Density: theory against experiment

Yb3Fe5O12 (Ia-3d). Calculations give 7.08 g/cm³ with r²SCAN+U and 7.15 g/cm³ with r2SCAN. In the lab it is 7.082 g/cm³ (garnet).

TcP4 (Pbca). Calculations give 4.68 g/cm³ with r2SCAN. Measurements give 4.75 g/cm³ (r (orthorhombic), 298 K, X-ray density).

BiIrS (P213). Calculations give 12.3 g/cm³ with r²SCAN+rVV10, 12.34 g/cm³ with r²SCAN+D3, 12.29 g/cm³ with r²SCAN+D4, 12.39 g/cm³ with HSE06, 12.15 g/cm³ with vdW-DF3-opt2, 12.16 g/cm³ with r2SCAN and 11.97 g/cm³ with PBE. Experiment gives 12.41 g/cm³ (pyrite type, 298 K, ordered, X-ray density).

Ba3NiSb2O9 (P63mc). Calculations give 6.81 g/cm³ with r²SCAN+U. In the lab it is 6.64 g/cm³ (hexagonal elpasolite).

Nb3Cl7 (Cmce). Calculations give 3.84 g/cm³ with r²SCAN+rVV10 and 3.68 g/cm³ with r2SCAN. Experiment gives 3.78 g/cm³.

libethenite (Cu2(PO4)(OH)). Calculations give 3.97 g/cm³ with r2SCAN. Experiment gives 3.93 g/cm³ (libethenite) and 3.97 g/cm³ (libethenite, specific gravity of natural mineral).

Li2ZrO3 (C2/c). Calculations give 3.548 g/cm³ with r2SCAN. In the lab it is 4150 kg/m³, or 4.15 g/cm³ (298 K, theoretical density).

YGG (Y3Ga5O12). Calculations give 5.79 g/cm³ with r2SCAN, 5.83 g/cm³ with r²SCANh, 5.82 g/cm³ with PBEsol, 5.79 g/cm³ with HSE06 and 5.89 g/cm³ with r²SCAN0. Experiment gives 5.79 g/cm³ (garnet, single crystal, 298 K) and 5.799 g/cm³ (garnet).

gamma-CaSO4 (P6222). Calculations give 2.47 g/cm³ with PBE, 2.59 g/cm³ with r²SCAN+rVV10, 2.586 g/cm³ with PBEsol and 2.55 g/cm³ with r2SCAN. Measurements give 2558 kg/m³, or 2.558 g/cm³ (γ (soluble anhydrite), hexagonal, may retain under 0.05 H2O, X-ray density), 2.6 g/cm³ (β-anhydrite III) and 2.61 g/cm³ (soluble anhydrite, 298 K).

RbFeS2 (C2/c). Calculations give 3.546 g/cm³ with PBEsol, 3.15 g/cm³ with r2SCAN, 3.13 g/cm³ with PBE, 3.27 g/cm³ with r²SCAN+rVV10 and 2.995 g/cm³ with HSE06. Measurements give 3.21 g/cm³ (X-ray density, X-ray diffraction).

TcOF4 (P63/m). Calculations give 3.55 g/cm³ with r²SCAN+rVV10. In the lab it is 3.42 g/cm³ (single crystal, trimeric form, X-ray density, X-ray diffraction).

SrTb2Se4 (Pnma). Calculations give 6.2 g/cm³ with r²SCAN+rVV10, 6.1 g/cm³ with r2SCAN and 6.1 g/cm³ with HSE06. Measurements give 6.14 g/cm³ (CaFe2O4 type, X-ray density).